Task: estimate the rev-vdW-DF2 result for an ordered monolayer of the phosphonic acid C2H7O3P (R-PO(OH)2 → RPO3H* + H*, R = ethyl, H* on a surface anion) on bare rutile TiO2(110) (3.49 molecules per nm², 2 per cell) (remark: sensitive to the slab's thickness; protons moved, so the layer isn't quite the equation's product).
Answer: average number of bonds to the surface 1.5 per molecule and mean molecule–substrate oxygen–titanium bond distance 2.08 Å